Simulation summary

MgSe in #194
functional: r²SCAN
average volume per atom: 24.6 Å^3/atom

LiCa3RuO6 in #167
functional: r²SCAN
average volume per atom: 11.9 Å^3/atom

YMnFeO4 in Pnma
functional: r²SCAN
shear elastic modulus: 50 GPa
Young's modulus of elasticity: 133 GPa

ZrMnAl(001) surface in #63
functional: r²SCAN
surface energy: 1.84 J/m^2

VO2F in #14, no spin
functional: r2SCAN+U+rVV10
ΔH_f: -2.44 eV atom⁻¹

NaTa11B4Bi2(001) surface in #47
functional: r²SCAN
vacuum work function: 1.80 eV

CdAl2SiP4(010) surface in #7
functional: r2SCAN+rVV10
ionization potential: 5.51 eV

Ba4Ti3O10 in #15
functional: r²SCAN
net magnetization: 0.00 μB/atom